First-principles data

[DFT (r2SCAN)] intermetallic Y₂Pt₃Cu (No. 194): volume = 18 Å³/atom
[DFT (r2SCAN)] Ti3GeO8 (Cmmm): volume = 10 Å³/atom